DFT results

Within LAK on r²SCAN geometries, an In atom (bonded to 5 O; 3.03 Å from the defect) at an O vacancy holding one H (charge -1; as H on metal; the missing O was bonded to 2 In and 1 Ga; nearest metals Ga at 2.1 Å, Ga at 2.3 Å, In at 2.6 Å, In at 2.8 Å and In at 3.5 Å) in amorphous form of InGaZnO4 (remark: such values missed their lab check, which had only other elements; a learned potential made the glass; it may ionize in a larger cell; metals trap two of the electrons, and in HSE06 such forms are almost never as stable as charge +1) is found to have a ¹¹⁵In NQCC (C_Q) of 98 MHz.